| formula | symmetry | method | field gradient Vzz (Rb) [×10²¹ V/m²] | field gradient Vzz (Sr) [×10²¹ V/m²] | field gradient's asymmetry (Sr) | quadrupole coupling size (Sr) [MHz] | highest NQR line (Sr) [MHz] | field gradient Vzz (Mn) [×10²¹ V/m²] |
|---|---|---|---|---|---|---|---|---|
| Br6MnRb2Sr | Fm-3m | r2SCAN+U+rVV10 | 0.00 | 0.007 | 0.00 | 0.053 | 0.009 | 0.00 |